Calculated properties

[HSEsol] rock-salt titanium(IV) carbide [Fm-3m]: density of states within about 0.4 eV of the Fermi level = 0.088 states/eV per atom
[r²SCAN+rVV10] Cd3Zn5Te8 [Pmm2], neutral Zn-on-Te antisite (site 2 of 6), 32-atom cell (remark: doubtful): calculated widest gap near the Fermi level = 0.520 eV
[r²SCAN] cubic cobalt aluminum silicide (Co2AlSi) [Fm-3m], (110) surface plane, 7.9 Å thick (remark: doubtful): work function = 4.76 eV
[HSE] Sn-Au compound SnAu, thin film exposing the (110) face, thickness ≈ 15 Å, Al substituted for the outermost Sn: density of states within about 0.2 eV of the Fermi level = 0.349 states/eV per atom
[r²SCAN+rVV10+SOC] tetragonal RuS (ruthenium monosulfide) [P4/nmm], isolated sheet, 4-layer: calculated band gap = 0.00 eV
[HSE] orthorhombic Pd-Ag-Zn compound Pd8AgZn2 (010) [Immm], 10.3 Å thick: density of states within about 0.2 eV of the Fermi level = 0.567 states/eV per atom
[r²SCAN+D3(BJ)] trigonal scandium indium gallium nitride (Sc3In2GaN6) [P-3m1], V_Sc× (site 2 of 2), calculated in a cell of 36 atoms (remark: doubtful: the moment doesn't fit the electron count, so bands are partly filled on this k-mesh): calculated widest gap near the Fermi level = 1.689 eV, calculated gap between filled and empty levels = 0.000 eV
[GGA-PBEsol] orthorhombic TaAsTe (100) [Immm], 7.1 Å thick: work function = 4.81 eV
[HSE06+D3] triclinic C3NH5Br [P-1], isolated sheet, 1L: cleavage energy = 0.23 J/m2
[GGA-PBEsol] orthorhombic strontium zinc antimonide (Sr2ZnSb2) [Ibam], Sn_Sb, 1 out of 12 (remark: doubtful: it relaxed to a cell whose proportions differ from the given one's by over 8%): density of states within about 0.4 eV of the Fermi level = 0.239 states/eV per atom
[r²SCAN] NbV5MoMn [Amm2]: calculated band gap = 0.00 eV
[HISS] hexagonal scandium manganese arsenide (Sc6MnAs2) [P-62m], (10-10) surface plane, 18.7 Å thick (remark: doubtful: it includes the strain energy of another functional's geometry): surface energy = 1.01 J/m2
[SG4] Sc2PTe2, Cl_Te in a sheet, x_Cl = 7.14%: work function = 5.33 eV
[GGA-PBEsol] orthorhombic ordered Sn0.6Si0.4 [Imma], V_Si× (site 2 of 2), 30-atom supercell, Sn-rich conditions: formation energy = 1.86 eV
[HSE] rhombohedral vanadium aluminum nitride (V2AlN) [R-3m], N_i×, 28-atom simulation cell, with respect to the elemental phases (remark: doubtful: it includes the strain energy of another functional's geometry): formation energy = -1.09 eV
[MS-B86bl] antiperovskite Ti3AlC, Pb_Al, 1 out of 8: density of states within about 0.4 eV of the Fermi level = 0.689 states/eV per atom
[PET-OMat-S (machine-learned potential)] triclinic BaSr3Sb4H4 [P1]: shear modulus (Hill average) = 14.37 GPa, Young's modulus (Hill average) = 37.12 GPa, highest zone-centre vibration of the computed cell = 3739 cm⁻¹, Poisson's ratio (Hill average) = 0.292, longitudinal speed of sound in a polycrystal = 3.260 km/s, transverse speed of sound in a polycrystal = 1.768 km/s
[r²SCAN] hexagonal lanthanum manganese germanide (LaMn3Ge2) [P63/mmc]: density of states within about 0.4 eV of the Fermi level = 0.835 states/eV per atom, spin polarisation near the Fermi level = -46.24 %, largest spin moment on one atom = 3.845 μB
[HSE] tetragonal In3NSb2 [I-4m2], V_In× (next to 2 N), calculated in a cell of 30 atoms: density of states within about 0.4 eV of the Fermi level = 0.197 states/eV per atom
[SCAN+rVV10] tetragonal scandium titanium tin nitride (Sc2TiSnN) [P4/mmm]: density of states within about 0.4 eV of the Fermi level = 0.784 states/eV per atom
[GGA-PBEsol] tetragonal Mn-Ni-Al compound Mn2NiAl3 (110) [P4/mmm], 3.9 Å thick (remark: doubtful): density of states within about 0.2 eV of the Fermi level = 0.959 states/eV per atom, spin polarisation near the Fermi level = -33.91 %
[PET-OMat-S+D3(BJ) (machine-learned potential)] Li4Si2TeSe4S [Cm]: bulk modulus = 34 GPa
[PET-OMat-S (machine-learned potential)] orthorhombic Ta-Mo compound Ta3Mo (010) [Immm], 4.6 Å thick: surface energy = 2.44 J/m2
[r²SCAN+SOC] tetragonal PdTeI [P42/mmc] (remark: doubtful): density of states within about 0.4 eV of the Fermi level = 0.361 states/eV per atom